DFT results

the decomposition of surface-bound SiClCH₃ to surface-bound SiCH₃ and chlorine adatom on Co(0001) was studied in harmonic transition-state theory on rev-vdW-DF2 (remark: this method missed its lab check on barriers), where its log10(kf/s⁻¹) at 200 °C equals 11.8, its log10(kf/s⁻¹) at 300 °C equals 11.9, its log10(kf/s⁻¹) at 400 °C equals 12.0 and its log10 of the reverse rate coefficient in s⁻¹ per surface site at 300 °C, for unit coverages of the reacting species equals 7.2.
Within transition-state theory on PBEsol with r2SCAN+rVV10's prefactor, a single Ru atom adsorbed on Cu(111) at a biaxial strain of −3% (remark: not checked against measurements; only a scale, as the barrier is under 3 kT) is found to have a Γ_hop per path in the easiest direction at 25 °C of 3.4e+11 s⁻¹, a Γ_hop per path in the easiest direction at 100 °C of 4.6e+11 s⁻¹, a Γ_hop per path in the easiest direction at 250 °C of 6.5e+11 s⁻¹ and a Γ_hop per path in the easiest direction at 400 °C of 7.9e+11 s⁻¹.